DFT-LDA predicts that NaLi5 (P-62m) has a density of states within about 0.4 eV of the Fermi level of 0.478 states/eV per atom, a Drude plasma energy (mean over directions) of 5.890 eV, a Drude plasma energy (in the basal plane) of 5.851 eV, a Drude plasma energy (along c) of 5.969 eV, a resistivity times mean free path, ρλ (mean over directions) of 11.10 10⁻¹⁶ Ω m² and a resistivity times mean free path, ρλ (in the basal plane) of 11.14 10⁻¹⁶ Ω m².
GGA-PBEsol gives O incorporated on the C sublattice (site 2 of 3) in Hf2Ta3C5 (R-3m, #166) (6.67% O) a density of states within about 0.4 eV of the Fermi level of 0.255 states/eV per atom.
GGA-PBE predicts that P incorporated on the S sublattice (4-fold site) in Co9S8 (I4/mmm, #139) (1 in 16) has a density of states within about 0.4 eV of the Fermi level of 0.454 states/eV per atom.
r²SCAN predicts that Cd4TeS3 (Pm-3m, #221) has a density of states within about 0.4 eV of the Fermi level of 0.084 states/eV per atom.
r2SCAN+rVV10 gives Ge substituting for Si in Ir2ZnSi2 (P-3m1) (25% Ge) a density of states within about 0.4 eV of the Fermi level of 0.313 states/eV per atom.
BLYP gives a neutral B self-interstitial in WMoB (P3m1, #156) (27-atom cell) a density of states within about 0.4 eV of the Fermi level of 0.424 states/eV per atom.
GGA-PBEsol predicts that a sheet of SiTe2 has a density of states within about 0.4 eV of the Fermi level of 0.461 states/eV per atom.
GFN1-xTB (tight binding) predicts that a neutral Sn vacancy defect in SnSi7 (P3m1, #156) (32-atom cell) has a density of states within about 0.4 eV of the Fermi level of 0.333 states/eV per atom.
DFT-LDA predicts that P incorporated on the S sublattice (next to 3 Cu and 1 Ga) in CuGaS2 (Cm, #8) (under -1% of biaxial strain in the (10-10) plane, 1 in 16) has a density of states within about 0.4 eV of the Fermi level of 0.204 states/eV per atom.
GGA-PBEsol gives a neutral Ti vacancy defect (site 2 of 2) in HfWTi2O8 (Cmm2, #35) (24-atom cell) a density of states within about 0.4 eV of the Fermi level of 0.000 states/eV per atom.
rev-vdW-DF2 predicts that neutral F in an interstitial position in CrTaSe4 (P-6m2, #187) (24-atom cell) has a density of states within about 0.4 eV of the Fermi level of 0.481 states/eV per atom, a spin polarisation near the Fermi level of -1.27 %, a net spin moment of the cell of 0.301 μB and a largest spin moment on one atom of 0.038 μB.
r²SCAN gives In incorporated on the Si sublattice in Co3NiSi8 (Pm-3m, #221) (1 in 16) a density of states within about 0.4 eV of the Fermi level of 0.292 states/eV per atom.
PBE+D3(BJ) predicts that Te substituting for Sb (next to 4 In) in InGaSb2 (R3m) (25% Te) (remark: doubtful) has a density of states within about 0.4 eV of the Fermi level of 0.341 states/eV per atom.
PW91 gives CoAgAl2 (P4/mmm, #123) a density of states within about 0.4 eV of the Fermi level of 0.351 states/eV per atom, a spin polarisation near the Fermi level of 4.31 % and a largest spin moment on one atom of 0.555 μB.
GGA-PBEsol gives a neutral N interstitial in Th3Al2 (P4/mbm) (30-atom cell) a density of states within about 0.4 eV of the Fermi level of 1.015 states/eV per atom.
SCAN gives Cu5Al3 (C2/m, #12) (remark: doubtful: it relaxed to a cell whose proportions differ from the given one's by over 8%) a density of states within about 0.4 eV of the Fermi level of 0.270 states/eV per atom.